Computed values

PBEsol predicts that the band of the Si-O stretch of OH bonded to Hf and Si (one mode per cell) at the reacting site after the step O-HfBr3* + H2S → O-HfBr2(SH)* + HBr (earlier: HfBr4 binds at O-H and loses Br as HBr) on low-cristobalite SiO₂(101) (single-silanol coverage: 4.9 nm⁻²) (1.6 nm² supercell) (remark: such values missed their lab check in r2SCAN+rVV10; the product may have lower forms) has a harmonic wavenumber of 799 cm⁻¹.